crystal & case & theory & remark & result \\
\hline
amorphous In-Zn-O with In:Zn = 2:1 & In atom (bonded to 5 O; to 6 O without the defect; 2.61 Å from the defect) at two interstitial H from a split H2 (charge 0; as one H on metal and a hydroxyl; the metals nearest to either H are Zn at 1.8 Å, In at 2.0 Å, Zn at 2.5 Å, In at 2.6 Å and In at 2.6 Å) & LAK on r2SCAN geometries & such values missed their lab check, which had only other elements; a learned potential made the glass & quadrupole coupling constant C_Q of ¹¹⁵In 218 MHz \\
amorphous In-Zn-O with In:Zn = 5:1 & In atom (bonded to 5 O; to 6 O without the defect; 2.56 Å from the defect) at an O vacancy holding one H (charge +1; as H on metal; the missing O was bonded to 3 In and 1 Zn; nearest metals In at 2.1 Å, In at 2.2 Å, In at 2.6 Å, Zn at 3.3 Å and In at 3.4 Å) & LAK on r2SCAN geometries & such values missed their lab check, which had only other elements; a learned potential made the glass & quadrupole coupling constant C_Q of ¹¹⁵In -309 MHz \\
amorphous In-Ga oxide (In:Ga = 3:1) & In atom (with a share of the trapped electrons; neighbours O at 2.13, 2.20, 2.22 and 2.37 Å; nearest metal In at 2.88 Å; 4.44 Å from the defect) at interstitial H (charge -1; as a hydroxyl; nearest metals In at 2.5 Å, Ga at 2.7 Å, In at 2.8 Å, In at 2.8 Å and In at 3.1 Å) & LAK on r2SCAN geometries & such values missed their lab check, which had only other elements; a learned potential made the glass; metals trap two of the electrons, and in HSE06 such forms are almost never as stable as charge +1; the sign means little, as η is near 1 & quadrupole coupling constant C_Q of ¹¹⁵In 216 MHz; asymmetry ηQ of the quadrupole coupling tensor 0.99 \\
In-Ga-Zn oxide (amorphous, 4:1:1 metal atomic ratio) & In atom (bonded to 5 O; to 6 O without the defect; 3.47 Å from the defect) at interstitial H (charge -1; as H on metal; nearest metals In at 1.8 Å, In at 3.1 Å, In at 3.4 Å, In at 3.5 Å and In at 3.5 Å) & r²SCAN & such values missed their lab check, which had only other elements; a learned potential made the glass; usually not the lowest form at this charge & quadrupole coupling constant C_Q of ¹¹⁵In 210 MHz; asymmetry ηQ of the quadrupole coupling tensor 0.47 \\
amorphous In-Ga-Zn oxide (In:Ga:Zn = 3:1:1) & In atom (bonded to 5 O at 2.06 to 2.41 Å), defect-free, quenched sample 7 & HSE06 on r2SCAN geometries & such values missed their lab check, which had only other elements; a learned potential made the glass; the sign means little, as η is near 1 & quadrupole coupling constant C_Q of ¹¹⁵In 251 MHz \\
non-crystalline In2O3 & In atom (neighbours O at 2.07, 2.18, 2.18, 2.29 and 2.31 Å; H at 1.91 Å; nearest metal In at 3.16 Å; 1.91 Å from the defect) at an O vacancy holding two H (charge 0; as two H on metals; the missing O was bonded to 4 In; nearest metals In at 2.1 Å, In at 2.2 Å, In at 2.4 Å, In at 2.9 Å and In at 3.9 Å) & LAK on r2SCAN geometries & such values missed their lab check, which had only other elements; a learned potential made the glass & quadrupole coupling constant C_Q of ¹¹⁵In -227 MHz; asymmetry ηQ of the quadrupole coupling tensor 0.87 \\
In-Ga-Zn oxide (amorphous, 10:1:1 metal atomic ratio) & In atom (bonded to 7 O at 2.10 to 2.56 Å), quenched sample no. 6, free of defects & HSE06 on r2SCAN geometries & such values missed their lab check, which had only other elements; a learned potential made the glass & quadrupole coupling constant C_Q of ¹¹⁵In -210 MHz \\
amorphous In-Ga oxide (In:Ga = 1:1) & In atom (bonded to 6 O; to 5 O without the defect; 2.46 Å from the defect) at interstitial H (charge +1; as a hydroxyl; nearest metals In at 2.5 Å, In at 2.6 Å, In at 2.7 Å, Ga at 2.8 Å and Ga at 2.8 Å) & r²SCAN & such values missed their lab check, which had only other elements; a learned potential made the glass; includes a lasting rearrangement of the glass; the sign means little, as η is near 1 & quadrupole coupling constant C_Q of ¹¹⁵In -193 MHz; asymmetry ηQ of the quadrupole coupling tensor 0.98 \\